Calculated properties

ZnMn(CO3)2 (space group R-3) was studied in r2SCAN+U, where its elastic constant (C11) equals 240 GPa, its elastic constant (C12) equals 106 GPa, its elastic constant (C13) equals 79.6 GPa, its elastic constant (C33) equals 144 GPa, its elastic constant (C44) equals 44.3 GPa and its elastic constant (C14) equals 13.3 GPa.
Within DFT (r2SCAN), intermetallic VPdPt6 (space group P4/mmm) is found to have an elastic constant (C11) of 346 GPa, an elastic constant (C12) of 212 GPa, an elastic constant (C13) of 201 GPa, an elastic constant (C33) of 349 GPa, an elastic constant (C44) of 105 GPa and an elastic constant (C66) of 129 GPa.
Within DFT (r2SCAN), Zr2ON2 (space group P1) is found to have an elastic constant (C44) of 99.6 GPa, an elastic constant (C55) of 94.5 GPa, an elastic constant (C66) of 96.5 GPa, an elastic constant (C14) of -0.6 GPa, an elastic constant (C15) of -0.3 GPa and an elastic constant (C16) of -1.0 GPa.
intermetallic SrAuAl4 (space group Cmcm) was studied in DFT (r2SCAN), where its elastic constant (C44) equals 43.5 GPa, its elastic constant (C55) equals 64.0 GPa and its elastic constant (C66) equals 44.6 GPa.
Ba2Bi2O2S3 (space group C2/m) was studied in r2SCAN+rVV10, where its elastic constant (C46) equals 6.8 GPa.
BaSrAl4O8 (space group P-31m) was studied in DFT (r2SCAN), where its elastic constant (C11) equals 202 GPa, its elastic constant (C12) equals 93.1 GPa, its elastic constant (C13) equals 55.0 GPa, its elastic constant (C33) equals 153 GPa, its elastic constant (C44) equals 47.9 GPa and its elastic constant (C15) equals -1.3 GPa.
indium bromide (InBr2) (space group Pnna) was studied in r2SCAN+rVV10, where its elastic constant (C44) equals 4.3 GPa, its elastic constant (C55) equals 3.4 GPa and its elastic constant (C66) equals 8.7 GPa.
Within r2SCAN+rVV10, C10H10CuN6O6 (space group P-1) is found to have an elastic constant (C11) of 14.7 GPa, an elastic constant (C12) of 11.8 GPa, an elastic constant (C13) of 13.7 GPa, an elastic constant (C22) of 28.7 GPa, an elastic constant (C23) of 33.9 GPa and an elastic constant (C33) of 75.8 GPa.
Within DFT (r2SCAN), niobium iridium gallium antimonide (Nb2Ir2GaSb) (space group I-42d) is found to have an elastic constant (C11) of 280 GPa, an elastic constant (C12) of 148 GPa, an elastic constant (C13) of 147 GPa, an elastic constant (C33) of 276 GPa, an elastic constant (C44) of 88.1 GPa and an elastic constant (C66) of 89.7 GPa.
Within r2SCAN+U, Mn3In2Sb3O14 (space group C2/m) is found to have an elastic constant (C11) of 293 GPa, an elastic constant (C12) of 115 GPa, an elastic constant (C13) of 119 GPa, an elastic constant (C22) of 335 GPa, an elastic constant (C23) of 123 GPa and an elastic constant (C33) of 252 GPa.
Within DFT (r2SCAN), CsSi(P2O7)F (space group P21) is found to have an elastic constant (C11) of 152 GPa, an elastic constant (C12) of 27.4 GPa, an elastic constant (C13) of 18.1 GPa, an elastic constant (C22) of 56.9 GPa, an elastic constant (C23) of 26.7 GPa and an elastic constant (C33) of 49.6 GPa.
Within DFT (r2SCAN), intermetallic TmNiAl (space group P-62m) is found to have an elastic constant (C11) of 147 GPa, an elastic constant (C12) of 70.2 GPa, an elastic constant (C13) of 99.1 GPa, an elastic constant (C33) of 126 GPa and an elastic constant (C44) of 67.7 GPa.
lithium beryllium nitride (Li4BeN2) (space group R-3m) was studied in DFT (r2SCAN), where its elastic constant (C11) equals 146 GPa, its elastic constant (C12) equals 28.8 GPa, its elastic constant (C13) equals 21.4 GPa, its elastic constant (C33) equals 236 GPa, its elastic constant (C44) equals 39.2 GPa and its elastic constant (C14) equals -20.1 GPa.
Within DFT (r2SCAN), BaZnAs2O7 (space group P2_1/c) is found to have an elastic constant (C44) of 33.1 GPa, an elastic constant (C55) of 37.8 GPa, an elastic constant (C66) of 41.3 GPa, an elastic constant (C15) of -9.9 GPa, an elastic constant (C25) of -10.4 GPa and an elastic constant (C35) of 5.5 GPa.
Within r2SCAN+rVV10, HfCuBi (space group Pmma) (remark: elastically unstable) is found to have an elastic constant (C44) of -7.1 GPa, an elastic constant (C55) of 14.4 GPa and an elastic constant (C66) of 34.4 GPa.
Within DFT (r2SCAN), intermetallic HfPd6Ga (space group P4/mmm) is found to have an elastic constant (C11) of 241 GPa, an elastic constant (C12) of 161 GPa, an elastic constant (C13) of 151 GPa, an elastic constant (C33) of 236 GPa, an elastic constant (C44) of 95.8 GPa and an elastic constant (C66) of 91.9 GPa.
Within DFT (r2SCAN), Ir2ZnGa (space group P4/mmm) is found to have an elastic constant (C11) of 370 GPa, an elastic constant (C12) of 182 GPa, an elastic constant (C13) of 180 GPa, an elastic constant (C33) of 358 GPa, an elastic constant (C44) of 118 GPa and an elastic constant (C66) of 119 GPa.
PbCuAsO4 (space group P-1) was studied in DFT (r2SCAN), where its elastic constant (C44) equals 13.1 GPa, its elastic constant (C55) equals 24.9 GPa, its elastic constant (C66) equals 30.3 GPa, its elastic constant (C14) equals -2.9 GPa, its elastic constant (C15) equals 13.2 GPa and its elastic constant (C16) equals -4.6 GPa.
Zn2P4O12·8H2O (space group P-1) was studied in DFT (r2SCAN), where its elastic constant (C44) equals 14.2 GPa, its elastic constant (C55) equals 21.1 GPa, its elastic constant (C66) equals 20.2 GPa, its elastic constant (C14) equals -0.1 GPa, its elastic constant (C15) equals -5.4 GPa and its elastic constant (C16) equals -7.0 GPa.
intermetallic Pd2AgZn5 (space group I4/mmm) was studied in DFT (r2SCAN) (remark: elastically unstable), where its elastic constant (C11) equals 201 GPa, its elastic constant (C12) equals 52.7 GPa, its elastic constant (C13) equals 117 GPa, its elastic constant (C33) equals 142 GPa, its elastic constant (C44) equals 61.6 GPa and its elastic constant (C66) equals -4.3 GPa.
magnesium ruthenium boride (Mg2Ru5B4) (space group Pbam) was studied in DFT (r2SCAN), where its elastic constant (C44) equals 149 GPa, its elastic constant (C55) equals 141 GPa and its elastic constant (C66) equals 92.5 GPa.
Within r2SCAN+rVV10, TaWSeS3 (space group Pm) is found to have an elastic constant (C11) of 219 GPa, an elastic constant (C12) of 56.8 GPa, an elastic constant (C13) of 8.9 GPa, an elastic constant (C22) of 222 GPa, an elastic constant (C23) of 8.2 GPa and an elastic constant (C33) of 50.7 GPa.
Within DFT (r2SCAN), RbPuP2S7 (space group P2_1/c) is found to have an elastic constant (C44) of 13.3 GPa, an elastic constant (C55) of 11.9 GPa, an elastic constant (C66) of 7.3 GPa, an elastic constant (C15) of -0.8 GPa, an elastic constant (C25) of 1.4 GPa and an elastic constant (C35) of -2.4 GPa.
Within r2SCAN+rVV10, Tl3US4 (space group Cmmm) is found to have an elastic constant (C44) of 16.2 GPa, an elastic constant (C55) of 30.8 GPa and an elastic constant (C66) of 19.8 GPa.
Within r2SCAN+rVV10, gold zirconium telluride (Au3ZrTe4) (space group P-43m) is found to have an elastic constant (C11) of 55.3 GPa, an elastic constant (C12) of 21.4 GPa and an elastic constant (C44) of 16.0 GPa.
WMnRhIr (space group Pmmm) was studied in DFT (r2SCAN), where its elastic constant (C11) equals 460 GPa, its elastic constant (C12) equals 201 GPa, its elastic constant (C13) equals 189 GPa, its elastic constant (C22) equals 330 GPa, its elastic constant (C23) equals 157 GPa and its elastic constant (C33) equals 320 GPa.
barium zinc zirconium sulfide (Ba2ZnZrS5) (space group Cmc2_1) was studied in r2SCAN+rVV10, where its elastic constant (C11) equals 114 GPa, its elastic constant (C12) equals 30.8 GPa, its elastic constant (C13) equals 36.6 GPa, its elastic constant (C22) equals 68.4 GPa, its elastic constant (C23) equals 39.4 GPa and its elastic constant (C33) equals 76.7 GPa.
Within r2SCAN+rVV10, K3SiSe3 (space group C2/m) is found to have an elastic constant (C11) of 45.7 GPa, an elastic constant (C12) of 11.0 GPa, an elastic constant (C13) of 15.6 GPa, an elastic constant (C22) of 36.0 GPa, an elastic constant (C23) of 14.5 GPa and an elastic constant (C33) of 42.3 GPa.
Within r2SCAN+U, strontium manganese tin oxide (Sr2Mn2SnO8) (space group C2/m) is found to have an elastic constant (C46) of 5.6 GPa.
rubidium mercury palladium chloride (Rb2Hg2PdCl8) (space group C2/m) was studied in r2SCAN+rVV10, where its elastic constant (C44) equals 6.0 GPa, its elastic constant (C55) equals 10.1 GPa, its elastic constant (C66) equals 9.0 GPa, its elastic constant (C15) equals 4.3 GPa, its elastic constant (C25) equals 1.3 GPa and its elastic constant (C35) equals -0.8 GPa.
manganese tin vanadium fluoride (MnSnVF6) (space group P-31c) was studied in r2SCAN+U, where its elastic constant (C11) equals 103 GPa, its elastic constant (C12) equals 66.7 GPa, its elastic constant (C13) equals 61.5 GPa, its elastic constant (C33) equals 66.9 GPa, its elastic constant (C44) equals 29.0 GPa and its elastic constant (C15) equals 5.7 GPa.
Within r2SCAN+U+rVV10, V(C4O4)F·2H2O (space group P2_1/c) is found to have an elastic constant (C11) of 117 GPa, an elastic constant (C12) of 15.4 GPa, an elastic constant (C13) of 31.0 GPa, an elastic constant (C22) of 60.5 GPa, an elastic constant (C23) of 9.1 GPa and an elastic constant (C33) of 149 GPa.